Formula  Space group  System  Functional  Remark  Result
NH3 on the siloxane-terminated α-quartz SiO2(0001) surface  -  coverage 0.70 per nm², intact  rev-vdW-DF2//r2SCAN+rVV10  not checked against measurements  adsorption energy (negative if bound) -0.17 eV
gas-phase reaction AlMe2(NiPr2) → AlMe2 + NiPr2  -  -  a collision-limit estimate on r2SCAN-D4//PBE0-D3(BJ)  not checked against measurements  log10 of an upper bound on the high-pressure rate constant in s⁻¹ at 200 °C -19.4; log10 of an upper bound on the high-pressure rate constant in s⁻¹ at 300 °C -12.6; log10 of an upper bound on the high-pressure rate constant in s⁻¹ at 400 °C -7.8
non-crystalline InGaZnO4 formed by cooling at 270 kelvin per picosecond  -  In atom (bonded to 6 O; 2.66 Å from the defect) at interstitial H (charge -1; as a hydroxyl; nearest metals Ga at 2.4 Å, In at 2.5 Å, Zn at 2.6 Å, In at 2.7 Å and Zn at 2.7 Å)  LAK on r2SCAN geometries  such values missed their lab check, which had only other elements; a learned potential made the glass; it may ionize in a larger cell; metals trap two of the electrons, and in HSE06 such forms are almost never as stable as charge +1; includes a lasting rearrangement of the glass; the sign means little, as η is near 1  C_Q (e²qQ/h) of ¹¹⁵In -169 MHz
diamond cubic Si  Fd-3m  Ge on Si's site next to interstitial C, charge +1, spin 1/2, about Cs symmetry, nucleus: Si with 1 C at 1.85 Å and 3 Si at 2.34 to 2.45 Å, 1.85 Å from the atom with the most spin  PBEsol on HSE06 geometries  sensitive to the k-mesh; rough, as it's sensitive to the k-mesh; the isotropic part lacks core polarization  A_iso(²⁹Si) 8.29 MHz; b(²⁹Si) (A∥ = a + 2b) 0.76 MHz
O-vacancy defect in an a-In-Zn-O film composition of In:Zn = 1:1 (atomic)  -  mean over 4 sites with 2 In + 2 Zn around the O site  HSE06 hybrid DFT  a learned potential made the glass; not checked against measurements; the RPA puts such levels lower in energy; leaves out sites that trap nothing; some of its traps are shallow in r2SCAN, and may ionise in a larger cell  (+2/0) thermodynamic transition level below the conduction band edge -0.39 eV; thermodynamic transition level ε(+2/0) measured downwards from the CBM, after any downhill hop in each charge state -0.42 eV
the reaction CH3N(CH)CH3* → CH3N(C)CH3* + H* on Al/Co-terminated CoAl(110)  -  -  harmonic transition-state theory on RPBE//rev-vdW-DF2  the saddle is mainly another motion than the bond's breaking  log₁₀ of the forward rate constant kf (s⁻¹) at 200 °C 11.6; log₁₀ of the forward rate constant kf (s⁻¹) at 300 °C 11.9; log₁₀ of the forward rate constant kf (s⁻¹) at 400 °C 12.1; base-10 logarithm of the per-site reverse rate constant in s⁻¹ at 300 °C and unit coverages -1.8
amorphous Al2O3 with 7.2 OH per 100 Å² of surface  -  reaction O-H* + AlMe2(OiPr) → O-AlMe2* + iPrOH (AlMe2(OiPr) = isopropoxodimethylaluminium) at a full inhibitor layer of acetic acid (bound by AcOH + OH* → C2H3O2* + H2O; 5.4 per nm²), 1.11 nm² cell, gas at 10 Pa  transition-state theory on HSE06-D3(BJ)//r2SCAN+rVV10  not checked against measurements; one patch of a glass that a learned potential made; the reference layer relaxed to a lower form; the slab has a lower form; with estimated vibrations  log10 of the site-normalised net rate (s⁻¹) at 150 °C, parallel reactions not considered -18.3; log10 of the site-normalised net rate (s⁻¹) at 250 °C, parallel reactions not considered -15.9; log10 of the site-normalised net rate (s⁻¹) at 350 °C, parallel reactions not considered -14.2
SiH2F(ads) → SiHF(ads) + H(ads) on the Mo(321) surface  -  -  non-spin-polarized r2SCAN+rVV10//rev-vdW-DF2 in VASP  the same calculation in rev-vdW-DF2 missed its lab check; these minima needn't be the lowest  forward activation energy from the local minimum immediately preceding the transition state 0.070 eV; barrier of the reverse reaction from the nearest minimum on the product side of the transition state 0.454 eV
regular Si–O bond near the a-SiO2/a-InGaZnO4 interface (model 2)  -  2.1 Å into the amorphous SiO2 from interface 1, total charge 0, reaction: Si-O + NH3 → Si-NH2 + H-O  HISS  one path at one site in one model; may include a change elsewhere in the stack; not checked against measurements  formation energy of the initial state from the neutral site and gas-phase NH3 0.15 eV; TS energy referenced to the separated reactants, neutral site and gas-phase NH3 2.12 eV; EFS relative to neutral site + NH3(g) 0.83 eV
gaseous pentaethoxoniobium (Nb(OEt)5)  -  O atom (bonded to C and Nb; one of 5 alike), isolated molecule  RPBE ΔSCF on r2SCAN+rVV10 geometries  its lab check passed, but lacked some of these elements  O 1s core-electron binding energy (CEBE) relative to vacuum after calibration to a single measured line 536.35 eV; O 1s core-level shift with respect to O bound to 2 H atoms in gaseous H2O -3.55 eV
sinoite (disilicon dinitride oxide)  -  Zn-on-Si substitution (Zn_Si), net spin 1 μB at charge -1 and 0 μB at charge -2  HISS  such barriers missed their lab check, and real ones can be far lower  Marcus barrier height for hole trapping at the defect with charge -2 0.40 eV
PdBi  #194  r2SCAN structure  r2SCAN+SOC + Boltzmann transport with a constant mean free path  the same calculation in r2SCAN missed its lab check  ordinary RH at 295 K (H ∥ a, low-field limit, negative if electron-like) -1.72 ×10⁻¹⁰ m³/C; ordinary Hall resistivity per unit field ρH/B at 295 K for weak B along c (negative for electron-like conduction) -3.10 ×10⁻¹⁰ m³/C; orientation-averaged normal Hall coefficient at 295 K (low field, negative for n-type conduction) -2.18 ×10⁻¹⁰ m³/C
4H-silicon carbide  -  Ti–vacancy defect pair (Ti_Si–V_C), on the hexagonal site of C and the quasi-cubic site of Si, net spin 0 μB at charge 0 and 1 μB at charge -1  DD-r2SCAN  the spin is unsure; a lower electronic state was found; such values missed their lab check  emission FWHM at 0 K for electron capture in charge state 0 0.39 eV; free-to-bound emission linewidth at 0 K (hole capture in charge state -1) 0.39 eV
bare RuAl(110) surface  -  intact adsorbed ZrCp(NMe2)3, coverage 1.00 per nm²  r2SCAN on r2SCAN+rVV10 geometries  -  adsorbate-modified work function 3.29 eV
a free-standing (001) film of 6 cation layers cut from polar orthorhombic (Pca21) Hf0.5Zr0.5O2  -  polar axis c, Hf and Zr in alternate planes, with 3 H2O taken up on each face per 26 Å² cell, faces named by its polarization as cut  r2SCAN+rVV10  not checked against measurements; the film left that phase as it relaxed, and what it became depends on the search  distance between cation planes 1 and 2, counting from the positively polarised side 2.535 Å; distance between cation planes 2 and 3, counting from the positively polarised side 2.525 Å; distance between cation planes 3 and 4, counting from the positively polarised side 2.532 Å; distance between cation planes 4 and 5, counting from the positively polarised side 2.526 Å; distance between cation planes 5 and 6, counting from the positively polarised side 2.534 Å
bare Ru(0001)  -  pentakis(dimethylamido)tantalum adsorbed on a full inhibitor layer of acetylacetone (enol) (bound by Hacac → C5H7O2* + ½ H2; 2.5 per nm²), less one molecule per cell,, 1.57 nm² cell  r2SCAN+rVV10  not checked against measurements  molecular adsorption energy, E(surface + molecule) − E(surface) − E(molecule) -1.17 eV
the reaction SiHCH3* → SiCH3* + H* on Co/Si-terminated CoSi2(110)  -  -  optB88-vdW//rev-vdW-DF2  the same calculation in rev-vdW-DF2 missed its lab check  ETS − EIS, with the adsorbed reactant as initial state 0.15 eV
two-atom system of uncharged N and Ni in free space  -  lowest electronic state found, relative to the separate atoms  scalar-relativistic Hartree-Fock  not checked against measurements  interaction energy ΔE_int at 0.4 Å 790.8 eV; interaction energy ΔE_int at 0.45 Å 560.3 eV; interaction energy ΔE_int at 0.5 Å 392.5 eV; interaction energy ΔE_int at 0.6 Å 200.0 eV; interaction energy ΔE_int at 0.7 Å 108.6 eV; interaction energy ΔE_int at 0.8 Å 62.87 eV
GaN (wurtzite), Ti content 12.5% of cation sites, compensating cation vacancies 4.17% of cation sites  -  stress-free, one quasi-random Ga40Ti6N48 cell  HSE06 hybrid DFT  not checked against measurements  electromechanical coupling factor kt² 2.6 %
gaseous CrOF⁺  -  triplet, cation of: fluorooxochromium  ωB97X-D3(BJ)  -  Hirshfeld charge of the chromium atom 1.29 e; Hirshfeld charge of the oxygen atom -0.10 e; Hirshfeld charge of the fluorine atom -0.18 e; Hirshfeld Nα − Nβ for the Cr atom 2.26; Hirshfeld Nα − Nβ for the O atom -0.32; Hirshfeld Nα − Nβ for the F atom 0.05
Pb atom dissolved interstitially in amorphous InGaZnO4  -  charge +2, Fermi level at mid-gap, mean over cells' lowest sites  DD-PBE0 on r2SCAN geometries  not checked against measurements; a learned potential made the glass  solution energy relative to a free Pb atom -4.84 eV
the aqueous equilibrium [Zn(H2O)6]²⁺ + CH4N2O ⇌ [Zn(CH4N2O)(H2O)5]²⁺ + H2O  -  ligand, in any protonation state: urea  ωB97M-V/SMD//B3LYP-D4 with 12 explicit outer waters plus a DLPNO-CCSD(T) correction found without them  the same calculation in ωB97M-V/SMD missed its lab check; the method's mean absolute error on like measurements is 2.3 log units  decadic logarithm of the complexation constant at 25 °C 0.1
β-Si3N4(0001) with 6.0 NH2 and 6.0 NH per nm²  -  band of the symmetric Mo-Cl stretch of Cl bonded to Mo (one mode per cell) at the reacting site after the step N-H* + MoCl5 → N-MoCl4* + HCl, 1.5 nm² cell  DFT (PBEsol)  not checked against measurements; the product may have lower forms; less sure, as it couples to atoms that were held  IR intensity per cell from the dynamic dipole normal to the surface 2.1 km/mol
cyclic adsorbate cyclo[C(CH3)(NCH3)N(CH3)Si] on an Ir(111) slab  -  -  optB88-vdW//rev-vdW-DF2  the same calculation in rev-vdW-DF2 missed its lab check  formation energy ΔEf with respect to gaseous CH4, NH3, SiH4 and H2 1.70 eV
adsorbed CH2 on silicon-terminated MoSi2(10-11) (hexagonal polymorph)  -  -  RPBE//rev-vdW-DF2  the same calculation in rev-vdW-DF2 missed its lab check  E_form using CH4 gas and H2 gas as references 0.69 eV
gaseous SnF4(NHMe2)⁻  -  doublet, anion of: (dimethylamine)tetrafluorotin  ωB97X-D3(BJ)  -  vibrational zero-point energy 2.806 eV
two-atom system of uncharged Li and Cl in free space  -  lowest electronic state found, spin-unrestricted  scalar-relativistic r2SCAN  -  twice the total spin projection (2S_z) at 0.8 Å 0.00; twice the total spin projection (2S_z) at 0.9 Å 0.00; twice the total spin projection (2S_z) at 1 Å 0.00; twice the total spin projection (2S_z) at 1.1 Å 0.00; twice the total spin projection (2S_z) at 1.2 Å 0.00; twice the total spin projection (2S_z) at 1.3 Å 0.00
cyclo[C(CH2CH3)(SiH3)CHCHCHCH]* → cyclo[C(CH2CH3)(SiH2)CHCHCHCH]* + H* on Ni-terminated δ-Ni2Si(100) (axes b < a < c)  -  -  rev-vdW-DF2  it probably has a faster way to split  transition-state Si–H bond length for the bond being broken 2.09 Å; imaginary frequency of the transition state (magnitude, rigid slab) 343 cm⁻¹; net QTAIM charge on the adsorbate in the transition state -0.15 e; zero-point energy contribution to the forward activation barrier -0.04 eV
Ti atom dissolved interstitially in amorphous Ru70Ta30  -  relaxed from the largest voids, mean over sites  PBEsol on r2SCAN geometries  not checked against measurements; a learned potential made the glass  E_sol (ref. bulk Ti) -0.83 eV
wurtzite Ga0.75Sc0.25N with 25% Al on the cation sublattice  -  stress-free, one quasi-random Ga24Sc12Al12N48 cell, single domain  HSE06 hybrid DFT  not checked against measurements  elastic constant C11 316 GPa; elastic constant C12 142 GPa; elastic constant C13 121 GPa; elastic constant C33 266 GPa; elastic constant C44 91 GPa
SiBrCl adsorbed on Si-terminated NbSi2(10-12)  -  -  rev-vdW-DF2  this method missed its lab check  formation energy ΔEf with respect to gaseous HCl, SiH4, HBr and H2 -2.28 eV
HfO2 in the tetragonal P42/nmc structure with Er replacing 6.25% of the cations, charge-balanced by vacancies on 1.56% of the O sites  -  clamped to the polar phase's (001) plane at -2% biaxial strain, in its own lowest orientation, one quasi-random Hf30Er2O63 cell  r2SCAN+rVV10  this method missed its lab check  mean static relative permittivity at constant strain 38.3; zero-frequency out-of-plane permittivity, strain-clamped, with in-plane fourfold axis 48.5; smallest principal component of the clamped static dielectric tensor 19.7; intermediate principal static dielectric constant (strain-clamped) 40.3; largest principal static dielectric constant at fixed strain 54.9